DFT results

Task: estimate the HISS+SOC result for ordered Hg₀.₄Zn₀.₆S₀.₆Se₀.₄ (space group No. 160).
Answer: electron effective mass m* 0.13 m₀

Q: What does GGA-PBEsol give for CaLi₂SiSTe₃ (space group No. 8)?
A: The electron effective mass m* is 0.37 m₀.

Q: What does WC give for MgZnO2 (space group R3m) (+2% biaxial strain in the (0001) plane)?
A: The electron effective mass m* is 0.23 m₀.

Q: What does GGA-PBEsol give for AuAgF₆ (space group No. 148)?
A: The electron effective mass m* is 1.06 m₀.

Q: What does SOGGA11 give for K2PdO3 (space group C2/m)?
A: The electron effective mass m* is 3.34 m₀.

Task: estimate the LDA result for YScAlN₃ (space group No. 156) (+2% strain applied along the [0001] axis) (remark: doubtful: the gap is so narrow that the bands may be inverted).
Answer: electron effective mass m* 0.26 m₀

Q: What does r²SCAN give for NaHgBiBr₃Cl₃ (space group No. 1) (remark: doubtful: two programs disagree under PBEsol)?
A: The electron effective mass m* is 1.55 m₀.

Q: What does r²SCAN give for POBr (space group No. 129)?
A: The electron effective mass m* is 0.20 m₀.

Task: estimate the vdW-DF2 result for LuCuOTe (space group No. 129).
Answer: electron effective mass m* 0.15 m₀

Task: estimate the BEEF-vdW result for Li₃MoS₃F₃ (space group No. 146).
Answer: electron effective mass m* 0.98 m₀

Task: estimate the mBJ result for B₄P₂AsSb (space group No. 115).
Answer: electron effective mass m* 0.34 m₀

Q: What does mBEEF give for AuIn4AlTe8 (space group P-42m)?
A: The electron effective mass m* is 0.12 m₀.